DFT results

Q: What does TM give for an Au dopant on a Sn site (next to 3 S and 3 Se) in triclinic Pb3Sn3S4Se2 (P-1) (substituted fraction x = 1/9) (remark: doubtful: it includes the strain energy of another functional's geometry)?
A: The substitution energy is 1.6 eV.

Task: estimate the BEEF-vdW result for Ag substituting for Cu in Ti2FePt2CuAl2 (P-4m2) (1 in 4) (remark: doubtful: it includes the strain energy of another functional's geometry).
Answer: substitution energy 0.7 eV

Task: estimate the rVV10 result for a Ti dopant on a vanadium site in monoclinic nickel vanadium selenide NiV2Se6 (C2/m) (substituted fraction x = 1/6).
Answer: substitution energy -0.9 eV

Task: estimate the mBEEF result for a Fe dopant on a Ni site in δ-Al3Ni2 (P-3m1) (substituted fraction x = 1/18) (remark: doubtful: it includes the strain energy of another functional's geometry).
Answer: substitution energy 1.5 eV

Task: estimate the MACE-MPA-0 (machine-learned potential) result for an Al dopant on a Ni site (next to 4 Ir and 8 Ni) in tetragonal intermetallic IrRhNi2 (P4mm) (substituted fraction x = 1/16).
Answer: substitution energy -1.6 eV

Q: What does GGA-PBEsol give for an As dopant on a S site (next to 1 Sb) in triclinic Rb2Ba3Cu2Sb2S10 (P-1) (substituted fraction x = 1/20) (remark: doubtful)?
A: The substitution energy is 2.4 eV.

Task: estimate the PET-OMAD-S (machine-learned potential) result for a Ti dopant on a vanadium site in cubic intermetallic VRh3 (Pm-3m) (substituted fraction x = 1/8).
Answer: substitution energy -1.1 eV

Q: What does MACE-MPA-0 (machine-learned potential) give for H substituting for O in ceria (CeO2) (Fm-3m) (1 in 32)?
A: The substitution energy is 2.8 eV.

Q: What does GGA-PBEsol give for a Cd dopant on a Zn site (site 2 of 3) in orthorhombic intermetallic Ba2Au3Zn4Sn (C222) (substituted fraction x = 1/12)?
A: The substitution energy is 0.1 eV.

Task: estimate the MACE-MPA-0 (machine-learned potential) result for a Si dopant on a Ga site (8-fold site) in tetragonal intermetallic CaRhGa3 (I4mm) (substituted fraction x = 1/15).
Answer: substitution energy -0.1 eV

Q: What does vdW-DF3-opt2 give for Li substituting for Cu in Ag5Cu (Amm2) (1 in 6)?
A: The substitution energy is -0.9 eV.

Task: estimate the GGA-PBEsol result for Sb substituting for Te (site 2 of 2) in LaY2In3Te6 (C2/m) (1 in 18).
Answer: substitution energy 1.0 eV